HSE06 predicts that tetragonal Cu6AlGe in P4/mmm (using the Cu6InGe cell parameters) has an average DOS within approximately ±0.2 eV of the Fermi level of 0.210 states/eV per atom. r2SCAN gives monoclinic Co3Pt2Cu in C2/m a lattice parameter a of 8.460 Å, a b-axis length of 2.671 Å, a c lattice constant of 7.325 Å, a calculated density of 13.76 g/cm3, a nearest-neighbor distance averaged over all atoms of 2.505 Å and a conventional unit cell angle β of 113.1 degrees.